First-principles data

## the reaction cyclo[C(CHC)CCHCHCH]* → cyclo[C(CHC)CCCHCH]* + H* on Rh(211)
harmonic transition-state theory on r²SCAN+rVV10//rev-vdW-DF2 results
remark: the same calculation in rev-vdW-DF2 missed its lab check on barriers; the slab's lower magnetic state isn't used
log10(k_f/s⁻¹) at 200 °C: 6.8
log10(k_f/s⁻¹) at 300 °C: 7.9
log10(k_f/s⁻¹) at 400 °C: 8.7
log10 of the reverse rate coefficient in s⁻¹ per surface site at 300 °C, for unit coverages of the reacting species: 7.6

## the reaction AlH2Br* → AlHBr* + H* on Mo(110)
harmonic transition-state theory on optB88-vdW//rev-vdW-DF2 results
remark: the same calculation in rev-vdW-DF2 missed its lab check on barriers
log10(k_f/s⁻¹) at 200 °C: 12.6
log10(k_f/s⁻¹) at 300 °C: 12.7
log10(k_f/s⁻¹) at 400 °C: 12.7
log10 of the reactive sticking probability at 300 °C: 0.0

## loss of one H atom from adsorbed CH₃ to the surface, forming CH₂* and H*, on Si-terminated Mo₃Si(110)
harmonic transition-state theory on RPBE//rev-vdW-DF2 results
log10(k_f/s⁻¹) at 200 °C: 1.6
log10(k_f/s⁻¹) at 300 °C: 3.4
log10(k_f/s⁻¹) at 400 °C: 4.6
log10 of the reverse rate coefficient in s⁻¹ per surface site at 300 °C, for unit coverages of the reacting species: 11.6

## elementary step cyclo[C(CHCH₂)CHCHCHCH]* + O* -> cyclo[C(CHCH)CHCHCHCH]* + OH* on the Ru(10-11) surface
harmonic transition-state theory on r²SCAN+rVV10//rev-vdW-DF2 results
remark: the same calculation in rev-vdW-DF2 missed its lab check on barriers
200 °C forward rate constant per site at unit coverages, log10(k/s⁻¹): 0.2
300 °C forward rate constant per site at unit coverages, log10(k/s⁻¹): 2.5
400 °C forward rate constant per site at unit coverages, log10(k/s⁻¹): 4.1
log10 of the reverse rate coefficient in s⁻¹ per surface site at 300 °C, for unit coverages of the reacting species: 4.2

## loss of one H atom from adsorbed CH₂NH to the surface, forming CHNH* and H*, on Si-terminated TiSi₂ (C54) (111)
harmonic transition-state theory on r²SCAN+rVV10//rev-vdW-DF2 results
remark: the same calculation in rev-vdW-DF2 missed its lab check on barriers
log10(k_f/s⁻¹) at 200 °C: 4.7
log10(k_f/s⁻¹) at 300 °C: 6.1
log10(k_f/s⁻¹) at 400 °C: 7.1
log10 of the reverse rate coefficient in s⁻¹ per surface site at 300 °C, for unit coverages of the reacting species: 6.7
log10 of the reactive sticking probability at 300 °C: 0.0

## the reaction HCN* → CN* + H* on Si-terminated ZrSi2(021) (axes c < a < b)
harmonic transition-state theory on r²SCAN+rVV10//rev-vdW-DF2 results
remark: the same calculation in rev-vdW-DF2 missed its lab check on barriers; the surface itself rearranges
log10(k_f/s⁻¹) at 200 °C: 0.8
log10(k_f/s⁻¹) at 300 °C: 3.1
log10(k_f/s⁻¹) at 400 °C: 4.6
log10 of the reverse rate coefficient in s⁻¹ per surface site at 300 °C, for unit coverages of the reacting species: -0.3
log10 of the reactive sticking probability at 300 °C: 0.0

## AlH(CH₃)₂Cl* + TaCl₄* → Al(CH₃)₂Cl* + TaHCl₄* on Al₃Ta(110) (Al termination)
harmonic transition-state theory on r²SCAN+rVV10//rev-vdW-DF2 results
remark: the same calculation in rev-vdW-DF2 missed its lab check on barriers; the program warned about an electronic state; the barrier may be too low, as DFT didn't follow the whole path; a much lower path may exist
200 °C forward rate constant per site at unit coverages, log10(k/s⁻¹): -5.3
300 °C forward rate constant per site at unit coverages, log10(k/s⁻¹): -2.3
400 °C forward rate constant per site at unit coverages, log10(k/s⁻¹): -0.2

## *Al(N(CH₃)₂)3Cl → *Al(N(CH₃)₂)3 + *Cl on NiAl(110) (Al/Ni termination)
harmonic transition-state theory on rev-vdW-DF2 results
remark: this method missed its lab check on barriers
log10(k_f/s⁻¹) at 200 °C: 7.5
log10(k_f/s⁻¹) at 300 °C: 8.6
log10(k_f/s⁻¹) at 400 °C: 9.4
log10 of the reverse rate coefficient in s⁻¹ per surface site at 300 °C, for unit coverages of the reacting species: 5.4